Simulation summary

| formula | space group | system | method | remark | result |
|---|---|---|---|---|---|
| NbMoSSe3 | P3m1 | - | rVV10 | - | density of states N(E) averaged over approximately EF ± 0.2 eV 0.558 states/eV per atom; isotropic shear modulus μ (Hill approximation) 25.14 GPa; Hill Young's modulus EH 64.49 GPa; c11 153.7 GPa; c12 46.16 GPa; c13 13.37 GPa |
| Lu6In2O | Fm-3m | on the lattice of Y6In2O | DFT (PBEsol) | - | density of states N(E) averaged over approximately EF ± 0.2 eV 0.900 states/eV per atom |
| NaCl-type gallium(II) telluride | - | +0.75% biaxial strain in the (001) plane | DFT (r2SCAN) | - | density of states N(E) averaged over approximately EF ± 0.2 eV 0.401 states/eV per atom; mean Fermi speed 11.21 10⁵ m/s; E(ε) − E(0) 0.478 meV/atom; average of the two in-plane principal stresses (tension taken as positive) 0.637 GPa |
| Hf4CoSi | I422 | on the lattice of Ta4CoSi | GAM | - | density of states N(E) averaged over approximately EF ± 0.2 eV 0.837 states/eV per atom |
| In4NP2As | R3m | at 6 GPa | DFT-LDA | - | density of states N(E) averaged over approximately EF ± 0.2 eV 0.081 states/eV per atom |
| NbSn2S2Se4 | P3m1 | - | rVV10 | - | density of states N(E) averaged over approximately EF ± 0.2 eV 0.359 states/eV per atom |
| Sn2Au4SbBi | I4/mmm | - | DFT (r2SCAN) | doubtful | density of states N(E) averaged over approximately EF ± 0.2 eV 0.506 states/eV per atom |
| Cu3AsTe2Se2 | C2 | - | DFT (PBEsol) | - | density of states N(E) averaged over approximately EF ± 0.2 eV 0.362 states/eV per atom |
| PdPtH6 | R-3 | +1.6% biaxial strain in the (10-10) plane | DFT (r2SCAN) | - | density of states N(E) averaged over approximately EF ± 0.2 eV 0.124 states/eV per atom; E(ε) − E(0) 1.016 meV/atom; average of the two in-plane principal stresses (tension taken as positive) 1.242 GPa |
| VW3 | Fm-3m | - | HSEsol+SOC | - | density of states N(E) averaged over approximately EF ± 0.2 eV 0.270 states/eV per atom; mean Fermi speed 8.498 10⁵ m/s |
| vanadium aluminum carbide MAX phase | - | +3% uniaxial strain along [1-100] | hybrid DFT (HSE06) | - | density of states N(E) averaged over approximately EF ± 0.2 eV 0.442 states/eV per atom; E(ε) − E(0) 9.552 meV/atom; uniaxial stress (tension positive) 8.498 GPa |
| MgTi2Rh3 | P4/mmm | - | BLYP+SOC | - | density of states N(E) averaged over approximately EF ± 0.2 eV 0.796 states/eV per atom |